{"compound": "ordered Cd₀.₅Hg₀.₅Te", "space_group": "P2₁/c, monoclinic", "system": "2D slab, thickness of 2 layers", "method": "LDA", "effective mass of electrons [m_0]": 0.14}
{"compound": "Ag1 Se2 Y1", "space_group": "P3̄m1, trigonal", "method": "r2SCAN+SOC", "effective mass of electrons [m_0]": 0.64}
{"compound": "BaSrTiSnO6", "space_group": "F-43m", "method": "PBEsol", "remark": "doubtful", "effective mass of electrons [m_0]": 2.99}
{"compound": "MgZnSi2O6", "space_group": "C2/c", "method": "HSE12", "effective mass of electrons [m_0]": 0.46}
{"compound": "ordered In₀.₅Ga₀.₅S₀.₇₅Se₀.₂₅", "space_group": "Cm, monoclinic", "method": "EV93", "effective mass of electrons [m_0]": 0.23}
{"compound": "ordered SrS₀.₂Se₀.₈", "space_group": "I4/mmm, tetragonal", "method": "HISS", "remark": "doubtful", "effective mass of electrons [m_0]": 0.38}
{"compound": "O4 Sr1 Y2", "space_group": "Fd3̄m, cubic", "method": "PBEsol", "effective mass of electrons [m_0]": 0.44}
{"compound": "FrRb2Br3", "space_group": "P-3m1", "method": "r2SCAN+SOC", "effective mass of electrons [m_0]": 0.38}
{"compound": "In3TaO4", "space_group": "Imm2", "method": "r2SCAN", "effective mass of electrons [m_0]": 0.44}
{"compound": "Ba1 S4 Se2 Ta2", "space_group": "Cm, monoclinic", "method": "PBEsol", "remark": "doubtful", "effective mass of electrons [m_0]": 1.09}
{"compound": "As2 Ca2 Ra1", "space_group": "P3̄m1, trigonal", "method": "PBEsol", "effective mass of electrons [m_0]": 0.55}
{"compound": "CsICl6", "space_group": "R-3m", "method": "SCAN", "remark": "doubtful", "effective mass of electrons [m_0]": 0.86}
{"compound": "As1 S2 Tl1", "space_group": "P1̄, triclinic", "method": "SG4", "effective mass of electrons [m_0]": 0.32}
{"compound": "ordered In₀.₂Al₀.₆Ga₀.₂P₀.₆As₀.₄", "space_group": "Cm, monoclinic", "method": "PBEsol", "remark": "doubtful", "effective mass of electrons [m_0]": 0.33}
{"compound": "Ba2 Nb2 O7", "space_group": "C2/m, monoclinic", "method": "PBEsol", "remark": "doubtful", "effective mass of electrons [m_0]": 0.58}
{"compound": "As1 Cd1 I1 Mg3 Se2", "space_group": "P1, triclinic", "method": "r2SCAN", "effective mass of electrons [m_0]": 0.19}
{"compound": "S1 Se1 Tl1 Y1", "space_group": "P6₃mc, hexagonal", "method": "HSE06", "remark": "doubtful", "effective mass of electrons [m_0]": 0.44}
{"compound": "Mg2Zn3SSe4", "space_group": "R3m", "method": "r2SCAN", "effective mass of electrons [m_0]": 0.18}
{"compound": "ordered Mg₀.₅Cd₀.₂₅Hg₀.₂₅Se", "space_group": "P3m1, trigonal", "method": "N12", "effective mass of electrons [m_0]": 0.08}
{"compound": "ordered Cd₀.₈Hg₀.₂Se₀.₂Te₀.₈", "space_group": "Cm, monoclinic", "method": "r2SCAN", "effective mass of electrons [m_0]": 0.07}
{"compound": "InGaSe2", "space_group": "Pmma", "method": "HSE12s", "effective mass of electrons [m_0]": 0.15}
{"compound": "S10 Sn2 Ti2 Zr1", "space_group": "C2/m, monoclinic", "method": "HSE06+D3(BJ)", "effective mass of electrons [m_0]": 0.55}
{"compound": "Bi2 F12 Zn1", "space_group": "P1̄, triclinic", "method": "r2SCAN+D3(BJ)+SOC", "effective mass of electrons [m_0]": 0.81}
{"compound": "Ca2 Mg1 S3", "space_group": "P3̄m1, trigonal", "method": "r2SCAN+rVV10", "effective mass of electrons [m_0]": 0.44}
{"compound": "BaAl3GaO7", "space_group": "P63", "method": "r2SCAN", "effective mass of electrons [m_0]": 0.43}
{"compound": "As1 Au1 Cs2", "space_group": "Cmcm, orthorhombic", "method": "LDA", "remark": "doubtful", "effective mass of electrons [m_0]": 0.34}
{"compound": "Ca1 Cl1 Cs2 I3", "space_group": "Immm, orthorhombic", "method": "r2SCAN", "effective mass of electrons [m_0]": 0.58}
{"compound": "ordered HfSTe₀.₅Se₀.₅", "system": "2D slab", "method": "PBEsol", "remark": "doubtful: the gap is so narrow that the bands may be inverted", "effective mass of electrons [m_0]": 0.43}
{"compound": "S1 Se1 W1", "space_group": "Pmma, orthorhombic", "system": "2D slab, thickness of 2 layers", "method": "rVV10", "remark": "doubtful", "effective mass of electrons [m_0]": 0.48}
{"compound": "Sn2Si3GeSe12", "space_group": "P1", "method": "PBEsol", "effective mass of electrons [m_0]": 0.31}
{"compound": "BaSeS", "space_group": "Cc", "method": "LDA", "effective mass of electrons [m_0]": 0.25}
{"compound": "Ag1 Al1 Se4 Sn1", "space_group": "Imma, orthorhombic", "method": "r2SCAN", "remark": "doubtful: the gap is so narrow that the bands may be inverted", "effective mass of electrons [m_0]": 0.10}